DFT results

In experiments on TiS2 (C6 (CdI2 type), P-3m1), the electron mass is 1.5 m_e (9e+20 carriers per cm³, 298 K, n-type, slightly Ti-rich). We ran r2SCAN+rVV10 on TiS₂ (R3̄m) and found that its electron mass (in the ab plane) is 0.52 m_e and its electron mass (along c) is 1.9 m_e.
When MgFe3(PO4)3 (P1) is calculated with r2SCAN+U, the electron mass (at 7° from b) is 20 m_e and the electron mass (at 8° from the normal to the bc plane) is 30 m_e.
We ran r2SCAN meta-GGA on Ba₂NpO₂(PO₄)₂ (C2/m) and found that its electron mass (along b) is 3.6 m_e.
We ran r2SCAN meta-GGA on SrSiN₂ (I4̄2d) and found that its electron mass (in the ab plane) is 1.5 m_e and its electron mass (along c) is 1.1 m_e.
We ran r2SCAN meta-GGA on CsAlTiO₄ (Imm2) and found that its electron mass (along a) is 15 m_e, its electron mass (along b) is 34 m_e and its electron mass (along c) is 43 m_e.
When WSiO5 (C2/c) is calculated with r2SCAN meta-GGA, the electron mass (at 3° from c) is 0.62 m_e, the electron mass (at 3° from the normal to the bc plane) is 1.4 m_e and the electron mass (along b) is 9.8 m_e.
We ran r2SCAN+U on TaVF6 (R-3m) and found that its electron mass (in the ab plane) is 3.2 m_e and its electron mass (along c) is 3.5 m_e.
When Na2SnGe2O6(OH)2 (P-1) is calculated with r2SCAN meta-GGA, the electron mass (at 13° from b) is 0.38 m_e, the electron mass (at 14° from the normal to the bc plane) is 0.42 m_e and the electron mass (at 6° from c) is 0.48 m_e.